With r2SCAN+rVV10, we obtain for BaSr$_{4}$O$_{5}$ (barium strontium oxide) (space group C2/m) a formation energy per atom of -3.0 eV atom⁻¹. Calculations on orthorhombic perovskite LaGaO$_{3}$ with r2SCAN yield a shear modulus G of 89 GPa and a Young's modulus of 229 GPa. Calculations on InSiTe$_{3}$ (space group P$\bar{3}$1m) with r2SCAN+rVV10 yield an atomic volume of 31 A^3/atom. With r2SCAN, we obtain for Fe3Ir8 (space group C2/m) a magnetic moment per atom of 0.3 μ_B/atom. Calculations on the (001) surface of FeSbO3 (space group Pnma) with r2SCAN+U yield an E$_{vac}$ − E$_{VBM}$ of 5.5 eV. Calculations on the (001) surface of YMg4Pd15 (space group P4/mmm) with r2SCAN yield a specific surface energy of 1.5 J/m². With r2SCAN+rVV10, we obtain for La$_{3}$GeI$_{3}$ (space group I4$_{1}$32) a magnetic moment per atom of 0.0 μ_B/atom. With constrained RPA (on r2SCAN's bands without spin), we obtain for perovskite SmCrO$_{3}$ (bands: r2scan) a constrained-RPA on-site interaction U for the frontier d manifold of 3.4 eV, a J$_{H}$ (cRPA, frontier d bands) of 0.45 eV, a correlation strength U/W of the frontier d bands from constrained RPA of 2.03 and an energy cost of moving an electron between two ions divided by the hopping broadening of its orbitals of 2.99.